Calculated properties

NiHfH in Cmcm, element: H by DFT (r2SCAN) -> mean binding energy of the H 0.30 eV per atom, swelling with the H, against the emptied crystal 3.5 %, energy above rivals with all the H removed -76 meV per atom, size of the swelling with its H 3.5 %, mean binding energy of H 0.30 eV